{"formula": "LaLuO3", "sg": "P3m1", "case": "+0.5% biaxial strain in the (0001) plane", "xc": "DFT-PBE", "strain energy [meV/atom]": 0.455, "mean in-plane stress σ_∥ (positive = tensile) [GPa]": 1.155}
{"formula": "MgIr2O4", "sg": "Fd-3m", "case": "+3% biaxial strain in the (001) plane", "xc": "DFT-PBEsol", "strain energy [meV/atom]": 10.24, "mean in-plane stress σ_∥ (positive = tensile) [GPa]": 4.750}